- orthorhombic Ba2InLuSe5 [Cmc2_1, No. 36]: r2SCAN+rVV10 rms displacement at 298 K (Ba, a) 0.095 Å, rms displacement at 298 K (Ba, b) 0.112 Å, rms displacement at 298 K (Ba, c) 0.113 Å, rms displacement at 298 K (Lu, a) 0.092 Å, rms displacement at 298 K (Lu, b) 0.101 Å, rms displacement at 298 K (Lu, c) 0.100 Å